Computed values

Within r²SCAN+rVV10, a (100)-oriented PbSn<sub>4</sub>SeTe<sub>4</sub> surface (I4mm) (9.0 Å thick) is found to have a conduction band minimum below the vacuum level of 4.07 eV.

A freestanding sheet of 2H-SnS<sub>2</sub> (P-3m1) (1-layer) was studied in optB88-vdW, where its conduction band minimum below the vacuum level equals 5.36 eV. As measured, SnS2 (P-3m1) has an electron affinity of 4.16 eV (single crystal, 300 K, slight surface contamination, possible band bending, XPS and IPES).